Simulation summary

TiCo6Si5Ge (space group P-6m2, hexagonal) was studied in DFT-LDA (remark: doubtful: it includes the strain energy of another functional's geometry), where its E_mix (ref. TiCo6Ge6 and TiCo6Si6, both P6/mmm) equals 10.50 meV atom⁻¹.

the Ti2CN(10-10) surface (space group P-3m1, trigonal) (10.4 Å thick) was studied in optB88-vdW (remark: doubtful: it includes the strain energy of another functional's geometry), where its E_surf equals 2.71 J/m^2.